Calculated properties

crystal  space group  case  functional  calculated Eg [eV]
Cs2KHS2O8  C2/m, No. 12  using the Cs2KHSe2O8 cell parameters  DD-r2SCANH+SOC  9.72
Ti2MoTe6  C2/m, No. 12  -  HSE06  0.00